First-principles data

- V3CS (Cmcm), (010) surface: r²SCAN surface energy per unit area 1.24 J m⁻²
- Hg10TiGe4Te20 (I-4), (100)-oriented surface: r²SCAN+rVV10 surface energy per unit area 0.40 J m⁻²
- SrAl2O4 (Pnma), (101)-oriented surface: r²SCAN surface energy per unit area 1.28 J m⁻²
- Hf4Sn2N3 (P-3m1), (0001) surface: r²SCAN surface energy per unit area 0.21 J m⁻²
- ScInO3 (R3c), (11-20)-oriented surface: r²SCAN surface energy per unit area 1.56 J m⁻²
- GeAs2Se4 (R-3m), (0001)-oriented surface: r²SCAN+rVV10 surface energy per unit area 0.17 J m⁻²
- HfSn2O6 (Cmmm), (130) surface: r²SCAN surface energy per unit area 1.47 J m⁻²
- Hf2FeIr5B2 (P4/mbm), (100)-oriented surface: r²SCAN surface energy per unit area 2.73 J m⁻²
- Cd30SnSe16S16 (Cm), (11-1)-oriented surface: r²SCAN+rVV10 surface energy per unit area 0.53 J m⁻²
- alumotantite (AlTaO4), (001)-oriented surface: r²SCAN surface energy per unit area 1.34 J m⁻²
- RhIr3Si2 (P-4m2), (110)-oriented surface: r²SCAN surface energy per unit area 2.25 J m⁻²
- Gd7GaNbV7O32 (Cm), (010) surface: r²SCAN surface energy per unit area 0.57 J m⁻²